First-principles data

crystal  space group  method  result
intermetallic Ba3Pd6In5  Immm  r2SCAN  electrons per atom (filled shells, Ba 5p) 5.9; band centre from the Fermi level (filled shells, Ba 5p) -13.73 eV; electrons per atom (filled shells, Pd 4d) 9.4; band centre from the Fermi level (filled shells, Pd 4d) -2.84 eV; electrons per atom (filled shells, In 5s) 1.4; band centre from the Fermi level (filled shells, In 5s) -5.48 eV
barium indium lead phosphide Ba2InPbP  P21/m  r2SCAN+rVV10  field gradient Vzz (In) 21.0 ×10²¹ V/m²; field gradient's asymmetry (In) 0.34; quadrupole coupling size (In) 391 MHz; highest NQR line (In) 64.6 MHz; field gradient Vzz (Pb) -20.8 ×10²¹ V/m²; field gradient's asymmetry (Pb) 0.47
intermetallic Pt2PdGa  Fmmm  r2SCAN  shear modulus 55.9 GPa; Young's modulus 154 GPa; Poisson ratio 0.38; density 15.8 g/cm³; hydrostatic bulk modulus 208 GPa; universal anisotropy index 0.86
intermetallic NiAgBi2  P-3m1  r2SCAN  interband ε2 (0.5 eV) 36; interband ε2 (0.75 eV) 49; interband ε2 (1 eV) 49; interband ε2 (1.25 eV) 47; interband ε2 (1.5 eV) 34; interband ε2 (2 eV) 22
intermetallic Ca2MgPt3Ga4  P-4m2  r2SCAN  colour CIELAB (L*) 86; colour CIELAB (a*) 0.00; colour CIELAB (b*) 11; colour CIELAB (C*) 11
YMgCu  Cmcm  r2SCAN  nearest neighbours (Mg–Mg) 2.86 Å; nearest neighbours (Mg–Cu) 2.87 Å; nearest neighbours (Y–Cu) 2.93 Å
lanthanum manganese indium selenide LaMnInSe3  Cmcm  r2SCAN+rVV10  electron mass (along c) 2.3 m_e; electron mass (along a) 5.4 m_e; electron mass (along b) 13 m_e
α-rubidium azide  -  r2SCAN  calculated band gap 4.70 eV
K2Ti(O2)F4·H2O  P21/c  r2SCAN shifted to the HSE06 gap  refractive index at 589 nm (nearly perpendicular to the bc plane) 1.52; refractive index at 589 nm (at 6° from c) 1.56; refractive index at 589 nm (along b) 1.62
BaSn5  Immm  r2SCAN  elastic constant (C11) 78.0 GPa; elastic constant (C12) 22.4 GPa; elastic constant (C13) 40.2 GPa; elastic constant (C22) 75.1 GPa; elastic constant (C23) 21.4 GPa; elastic constant (C33) 57.3 GPa
intermetallic CaIrZnSn  C2/m  r2SCAN  mean Bader basin volume (Ca) 14.4 Å³; mean Bader basin volume (Ir) 27.5 Å³; mean Bader basin volume (Zn) 18.5 Å³; mean Bader basin volume (Sn) 24.1 Å³
CaLa9Cr5Ti5O30  P1  r2SCAN+U  magnetisation 0.019 T